Computed values

With SevenNet-0 (machine-learned potential), we obtain for germanium on the gallium site (site 2 of 4) in monoclinic AsGa<sub>7</sub>P<sub>6</sub> [No. 8] (1/14 substitution) an energy of substitution of 0.76 eV.
With PBEsol+D3, we obtain for zinc on the boron site in hexagonal BMgO<sub>3</sub>Rb [No. 194] (1/6 substitution) (remark: doubtful: it includes the strain energy of another functional's geometry) an energy of substitution of 5.16 eV.
With MACE-MPA-0 (machine-learned potential), we obtain for barium on the strontium site in tetragonal O<sub>6</sub>Sr<sub>2</sub>TiZr [No. 87] (1/6 substitution) an energy of substitution of 0.31 eV.
Calculations on boron on the germanium site in chalcopyrite cadmium germanium arsenide (1/8 substitution) with PBEsol yield an energy of substitution of 1.13 eV.